First-principles data

CsRbC2O2 (space group Cmcm)
functional: MS-B86bl
remark: doubtful: the cell and its end members may not have kept one structure
energy of mixing from CsCO and RbCO in the I4/mmm structure: 5.088 meV/atom